Computed values

| compound | case | functional | remark | log10(kd/s⁻¹) for desorption at 200 °C | log10(kd/s⁻¹) for desorption at 300 °C | log10(kd/s⁻¹) for desorption at 400 °C |
|---|---|---|---|---|---|---|
| Al(Me-amd)(C2H5)2 surface species on Al/Sc-terminated Al3Sc(111) | Me-amd: N,N'-dimethylacetamidinate | detailed balance with unit sticking on optB88-vdW//rev-vdW-DF2 | the same calculation in rev-vdW-DF2 missed its lab check on binding energies | 5.5 | 8.2 | 10.0 |
| adsorbed SiH3F on Mo(110) | - | detailed balance with unit sticking on RPBE//rev-vdW-DF2 | the same calculation in rev-vdW-DF2 missed its lab check on binding energies | -3.3 | 0.1 | 2.5 |
| SiF2 on Si-terminated RhSi(011) in the MnP structure, indexed with b < a < c | - | detailed balance with unit sticking on rev-vdW-DF2 | this method missed its lab check on binding energies | -8.5 | -4.1 | -1.1 |
| Al(C2H5)2I adsorbed on Al-terminated theta-CuAl2(001) | - | detailed balance with unit sticking on RPBE//rev-vdW-DF2 | the same calculation in rev-vdW-DF2 missed its lab check on binding energies | 12.3 | 13.2 | 13.8 |
| SiI3OCH(CH3)2/C49-TiSi2(021) (Si-terminated, a < c < b) | - | detailed balance with unit sticking on optB88-vdW//rev-vdW-DF2 | the same calculation in rev-vdW-DF2 missed its lab check on binding energies | 8.8 | 10.3 | 11.4 |
| cyclo-CH2CH2CH2CH2CH2_ads at the Ni(111) surface | - | detailed balance with unit sticking on rev-vdW-DF2 | this method missed its lab check on binding energies | 10.4 | 11.3 | 11.9 |
| Hacac adsorbed on Sc/Si-terminated ScSi(010) (axes c < a < b) | Hacac: acetylacetone (enol) | detailed balance with unit sticking on rev-vdW-DF2 | this method missed its lab check on binding energies; the program warned about an electronic state | -10.2 | -5.1 | -1.6 |
| HiPr-amd adsorbed on Cu(111) | HiPr-amd: N,N'-diisopropylacetamidine | detailed balance with unit sticking on r²SCAN+rVV10//rev-vdW-DF2 | the same calculation in rev-vdW-DF2 missed its lab check on binding energies | 4.6 | 6.9 | 8.6 |
| Al(C2H5)2Cp adsorbed on Al/Ir-terminated IrAl(110) | - | detailed balance with unit sticking on RPBE//rev-vdW-DF2 | the same calculation in rev-vdW-DF2 missed its lab check on binding energies | 9.5 | 11.5 | 13.0 |
| SiHI3 adsorbed on Si-terminated TiSi(210) (axes b < c < a) | - | detailed balance with unit sticking on RPBE//rev-vdW-DF2 | the same calculation in rev-vdW-DF2 missed its lab check on binding energies; an adsorbate has partly split; some starts fell apart, so it may be short-lived | 12.3 | 13.1 | 13.6 |
| Ru(acac)3 adsorbed on the Ru(0001) surface | acac: acetylacetonate | detailed balance with unit sticking on optB88-vdW//rev-vdW-DF2 | the same calculation in rev-vdW-DF2 missed its lab check on binding energies; an adsorbed state has a lower form, perhaps behind a barrier | -10.4 | -4.6 | -0.5 |
| TaCp(CO)4 adsorbed on Si-terminated TaSi2(10-12) | - | detailed balance with unit sticking on rev-vdW-DF2 | this method missed its lab check on binding energies; the surface itself rearranges | 7.5 | 9.6 | 11.1 |
| HCN adsorbed on Mo/Si-terminated tetragonal MoSi2(110) | - | detailed balance with unit sticking on optB88-vdW//rev-vdW-DF2 | the same calculation in rev-vdW-DF2 missed its lab check on binding energies | -4.8 | -1.0 | 1.8 |
| CH3CH(OH)CH2NCH2 adsorbate on Ni-terminated δ-Ni2Si(100) (lattice axes b < a < c) | - | detailed balance with unit sticking on r²SCAN+rVV10//rev-vdW-DF2 | the same calculation in rev-vdW-DF2 missed its lab check on binding energies | -4.2 | -0.4 | 2.3 |
| Si3H8 adsorbate on the Si/Ti-terminated Ti5Si3(0001) facet | - | detailed balance with unit sticking on RPBE//rev-vdW-DF2 | the same calculation in rev-vdW-DF2 missed its lab check on binding energies; its magnetic state may differ from rev-vdW-DF2's; the program warned about an electronic state | 2.8 | 5.4 | 7.3 |
| Al(CH3)Br2* on Al-terminated Al3Ta(110) | - | detailed balance with unit sticking on RPBE//rev-vdW-DF2 | the same calculation in rev-vdW-DF2 missed its lab check on binding energies | 5.4 | 7.4 | 8.8 |
| adsorbed CH2CHI on Ir(111) | - | detailed balance with unit sticking on rev-vdW-DF2 | this method missed its lab check on binding energies; some starts fell apart, so it may be short-lived | -1.5 | 1.8 | 4.1 |
| Al(C2H5)3 adsorbed on Al/Ni-terminated NiAl(110) | - | detailed balance with unit sticking on r²SCAN+rVV10//rev-vdW-DF2 | the same calculation in rev-vdW-DF2 missed its lab check on binding energies | 4.5 | 6.9 | 8.6 |
| NH3 adsorbate on the Hf/N-terminated HfN(100) facet | - | detailed balance with unit sticking on rev-vdW-DF2 | this method missed its lab check on binding energies; the program warned about an electronic state | 4.5 | 6.3 | 7.5 |
| CH3Cl surface species on an WSi2(112) slab (tetragonal, Si-terminated) | - | detailed balance with unit sticking on optB88-vdW//rev-vdW-DF2 | the same calculation in rev-vdW-DF2 missed its lab check on binding energies | 10.7 | 11.2 | 11.6 |
| SiH3N(CH3)2* on Si-terminated Mo3Si(110) | - | detailed balance with unit sticking on r²SCAN+rVV10//rev-vdW-DF2 | the same calculation in rev-vdW-DF2 missed its lab check on binding energies | -6.5 | -2.0 | 1.1 |
| atomic Br adsorbed on Si-terminated ZrSi2(021) (axes c < a < b) | - | detailed balance with unit sticking on optB88-vdW//rev-vdW-DF2 | the same calculation in rev-vdW-DF2 missed its lab check on binding energies | -22.1 | -15.8 | -11.3 |
| Co(acac)3 adsorbed on Co/Si-terminated CoSi(100) | acac: acetylacetonate | detailed balance with unit sticking on optB88-vdW//rev-vdW-DF2 | the same calculation in rev-vdW-DF2 missed its lab check on binding energies | -3.4 | 0.9 | 3.9 |
| CO2 adsorbate on the Ni/Si-terminated NiSi(111) facet | - | detailed balance with unit sticking on optB88-vdW//rev-vdW-DF2 | the same calculation in rev-vdW-DF2 missed its lab check on binding energies | 6.4 | 8.1 | 9.2 |